DFT results

## LaY₂CuO₆ in Pm
DFT-PBEsol results
remark: doubtful: the cell and its end members may not have kept one structure
energy of mixing from La3CuO6 and Y3CuO6 in the P2/m structure: 27.34 meV/atom